[DFT (r2SCAN)] KIrPtGe2 in I-4m2: unscreened plasma energy of free electrons = 3.02 eV, least unscreened plasma energy over polarisations = 1.70 eV, lowest plasmon = 13.27 eV, sunlight absorbed by an opaque piece = 56 %, daylight through a 10 nm film = 28 %, width of hyperbolic range = 0.04 eV
[DFT (r2SCAN)] Na2PuAlH8 in P2/m, No. 10: electron mass (at 6° from a) = 0.60 m_e, electron mass (along b) = 0.67 m_e, electron mass (at 6° from the normal to the ab plane) = 3.7 m_e
[r2SCAN shifted to the HSE06 gap] Li2SrNbF8 in I-4, No. 82: onset of direct absorption at 1 per μm = 4.18 eV, theoretical onset above band gap = 0.93 eV, onset of direct absorption at 10 per μm = 8.95 eV, direct absorption at 589 nm = 0.00 per μm, efficiency of an ideal solar cell 0.5 μm thick by direct absorption = 0.3 %
[DFT (r2SCAN)] Hf5TiC5 in C2/m, No. 12: states at Fermi level with spin-orbit coupling = 0.29 per eV per atom, cohesive energy with spin-orbit coupling = 7.56 eV/atom